Task: estimate the GW (G0W0@r2SCAN) result for BaF$_6$GaNa (P312).
Answer: computed widest band gap in the vicinity of the Fermi level 10.21 eV and computed HOMO-LUMO gap 10.21 eV

Q: What does DFT-HSE06 give for the (100) surface of MgCd2SSe2 (Cmc21) (6.3 Å film)?
A: The computed smallest valence-to-conduction band gap at the same k-point is 3.179 eV.

Q: What does r2SCAN+rVV10 give for a tantalum substitutional on niobium in Al$_2$Co$_4$NbTi (P-4m2) (sublattice concentration 1/4)?
A: The electronic density of states near the Fermi level (within about 0.4 eV) is 0.755 states/eV per atom.

Q: What does mBEEF give for a (11-20) slab of AlGa$_3$P$_3$Sb (R3m) (d$_{slab}$ = 7.9 Å) (remark: doubtful: it includes the strain energy of another functional's geometry)?
A: The surface energy is 0.6 J m-2.

Q: What does r2SCAN+rVV10 give for BrClI$_{10}$Mn$_4$ (Imm2)?
A: The avg. distance from Br to its 2 NNs is 2.558 angstrom.

Task: estimate the DFT-PBEsol result for a (111) slab of CrV (Fd-3m) (d$_{slab}$ = 16.6 Å).
Answer: electronic density of states near the Fermi level (within about 0.2 eV) 0.872 states/eV per atom

Q: What does DFT-r2SCAN give for a neutral palladium monovacancy (site 5 of 5) in La$_3$Pd$_{12}$Ti (P4/mmm) (cell size N$_{atoms}$ = 32)?
A: The electronic density of states near the Fermi level (within about 0.4 eV) is 0.270 states/eV per atom.

Q: What does HLE16 give for a lead substitutional on gallium in GaInSSe (C2/m) (sublattice concentration 1/6)?
A: The net spin magnetisation per cell is 0.998 μ_B and the maximum atom-resolved spin moment is 0.326 μ_B.

Q: What does DFT-r2SCAN give for a (11-20) slab of ordered Ga$_{0.75}$Al$_{0.25}$As (P3m1) (d$_{slab}$ = 6.0 Å)?
A: The nearest-neighbor distance averaged over all atoms is 2.431 angstrom, the slab thickness between the outermost nuclei is 4.426 angstrom and the minimum distance between any two atoms is 2.402 angstrom.

Q: What does DFT-PBEsol give for a (001) slab of Co$_2$Ni (I4$_1$/amd) (d$_{slab}$ = 10.3 Å)?
A: The workfunction is 4.8 eV.

Q: What does DFT-PBEsol give for a manganese substitutional on chromium in CrNb$_3$ (Fm-3m) (sublattice concentration 1/8)?
A: The electronic density of states near the Fermi level (within about 0.4 eV) is 1.238 states/eV per atom.

Task: estimate the optB88-vdW result for a thin (100)-oriented layer of GaPt$_2$Sc$_2$ (thickness: approx. 8 Å, indexing: ordered cell).
Answer: electronic density of states near the Fermi level (within about 0.2 eV) 0.770 states/eV per atom

Task: estimate the r2SCAN+rVV10 result for a (100) slab of ordered Si$_{0.5}$Ge$_{0.25}$Sn$_{0.25}$ (P2/m) (6.7 Å slab, dangling bonds saturated with H).
Answer: EA 3.9 eV

Q: What does DFT-r2SCAN give for a manganese substitutional on copper in CuRh$_2$Si (Fm-3m) (sublattice concentration 1/8)?
A: The a-axis length is 5.852 angstrom, the average distance from the impurity site to the 8 nearest atoms is 2.543 angstrom and the volume change per atom is 0.664 %.

Task: estimate the DFT-HSE06 result for RuSiTi (P-62m) (remark: doubtful: the average over energy may be far from the value at the Fermi level itself, and can even change the other way).
Answer: electronic density of states near the Fermi level (within about 0.4 eV) 0.388 states/eV per atom

Q: What does r2SCAN+D3(BJ) give for a neutral zinc-on-copper antisite in AlBaCuZn (R3m) (32-site supercell, all Δμ = 0 relative to the elemental phases)?
A: The defect formation enthalpy ΔH$_f$ is 0.0 eV.